Calculated properties

Compound & Symmetry & Method & Result \\
\hline
Fe4BaS7 & Cm & r²SCAN & mass density 3.61 g/cm3; cohesive energy Ec 4.29 eV atom⁻¹ \\
Cs2SbBr5 & I4mm & r2SCAN+rVV10 & average volume per atom 39.1 Å³ per atom \\
SnLi2N2 & P-3m1 & GGA-PBE & theoretical VBM–CBM gap 1.85 eV \\
Be2Ti5B4 & Cmmm & r²SCAN & maximum on-site magnetic moment 0.59 Bohr magnetons; saturation magnetization 0.00 T; absolute DOS spin polarization at EF 0.0 %; energy advantage of parallel spin alignment over the best alternative arrangement -18.2 meV per magnetic atom \\
AuPtPd2 & R-3m & r²SCAN & shear modulus G 50 GPa; tensile modulus 138 GPa \\
ThNI & P4/nmm & vdW-DF-cx & average volume per atom 25.4 Å³ per atom \\
AlYTe3 & R3m & rev-vdW-DF2 & net magnetic moment μ 0.00 μB per atom \\
BaVTe3 & P63/mmc & GGA-PBE & average volume per atom 31.5 Å³ per atom \\